DFT results

[HSE06] SnK2TeO6 (R3): theoretical band-gap energy = 4.44 eV
[r²SCAN+rVV10] GaInMgTe2Se2 (C2): volume = 29.9 A^3/atom
[HSE06] CuAgBaSiTe4 (P31), temperature: 300: phonon thermal conductivity along c at 300 K from Boltzmann transport calculations with the HSE06 hybrid functional = 0.52 W/(m·K)
[r2SCAN] NiHoC2 (Amm2) (remark: 4f moments left out): net magnetic moment μ = 0.00 μB/atom
[perturbation theory (r²SCAN)] Ga12ZnK4P10 (I-43m), temperature: 900, bands: hse06, carriers: electrons, doping: 19: high-frequency dielectric constant used as input to AMSET = 10.9
[r²SCAN+rVV10] BeCs4Sb2 (R-3m): crystal density = 3.78 g/cc, E_hull (compound itself excluded from the hull) = 2 meV per atom, cohesion energy = 2.32 eV atom⁻¹
[r2SCAN] V8C7 (Fm-3m): shear modulus = 195 GPa, Young's modulus = 475 GPa
[Boltzmann transport with scattering in proportion to the density of states (r²SCAN's bands fitted to HSE06's, with spin-orbit coupling)] WScB4 (Cmmm), temperature: 600, bands: hse06: thermopower of the undoped material at 600 K with DOS-proportional scattering = -68 μV K⁻¹
[r2SCAN] Re2VTa2 (P4/mmm), (001) slab: surface energy γ = 3.51 J m⁻²
[r2SCAN] BaMnAsF (P4/nmm): shear modulus = 32 GPa, Young's modulus = 80 GPa
[r2SCAN] BaN4 (Pnma): B0 = 28 GPa
[linear response in r²SCAN] Sc3Tb4Se7 (R-3m): electron-phonon coupling constant λ = 1.01
[r2SCAN] In3Cu3Se2S4 (P-4m2): volume = 22.3 A^3/atom
[r²SCAN+U] InNiCs2O4 (Cmc21): net magnetic moment μ = 0.00 μB/atom
[r²SCAN+rVV10] Ga3N2O2F11 (C2/m): crystal density = 3.54 g/cc, E_hull (compound itself excluded from the hull) = 35 meV per atom, cohesion energy = 4.01 eV atom⁻¹
[HSE06] MgCa2SiTe (P4/nmm): ΔEf = -0.97 eV atom⁻¹